First-principles data

We ran PBEsol ΔSCF on r2SCAN+rVV10 geometries on a surface Ga atom (bonded to 5 O; 1.7 Å below the adsorbate-free surface's top heavy atom) beside reacted B2H6 (split into B2H5 (on O) and H (on Ga)) on clean β-Ga2O3(010) surface (0.73 nm⁻² coverage) (remark: its lab check passed, but had no case like this; the surface is metastable, as it has a lower form; other products may be lower) and found that its Ga 2p3/2 CLS relative to the substrate component is 0.07 eV.